## α-cristobalite SiO2(101) surface with 4.9 single silanol groups per nm², band of the Si-O stretch of O bonded to Hf and Si (mixed with the bend of OH bonded to Hf and Si; one mode per cell) at the reacting site after the step O-HfCl3* + N2H4 → O-HfCl2(NHNH2)* + HCl (earlier: HfCl4 binds at O-H and loses Cl as HCl), computational cell 1.6 nm² in area
rev-vdW-DF2 results
remark: not checked against measurements; the product may have lower forms
infrared intensity per cell for polarization perpendicular to the surface: 150 km/mol

## β-Si3N4(0001) surface terminated with 6.0 NH2 and 6.0 NH per nm², band of the bend of NH bonded to two Si (one mode per cell) at the reacting site before the step N-H* + SiH3(NiPr2) → N-SiH3* + HNiPr2, computational cell 1.5 nm² in area
rev-vdW-DF2 results
remark: not checked against measurements
infrared intensity per cell for polarization perpendicular to the surface: 9.7 km/mol

## Si(001)-2x1 with a chemisorbed H layer, band of the Ge-B stretch of BH2 bonded to two Ge (mixed with the skeletal bend at GeH bonded to B, Ge and two Si; the higher in wavenumber of 2 such; one mode per cell) at the reacting site after the step BH3(g) + H* → BH2* + H2(g) (at a surface Ge atom next to Ge), computational cell 2.4 nm² in area
r²SCAN+rVV10 results
remark: not checked against measurements; this method's intensities are noisy on Si and Ge, and weak ones by twofold or more; the product may have lower forms
infrared intensity per cell for polarization perpendicular to the surface: 0.1 km/mol

## clean (2 × 1) Ge(001) surface, band of the Si-H stretch of SiH3 bonded to Si (the higher in wavenumber of 2 such; one mode per cell) at the reacting site after the step Si2H6(g) → Si2H5* + H* (at neighbouring atoms of two dimers in one row (bare Ge and bare Ge)), computational cell 2.6 nm² in area
PBEsol results
remark: not checked against measurements; the product may have lower forms; rough, from few k-points
IIR per cell (in-plane, x + y): 41 km/mol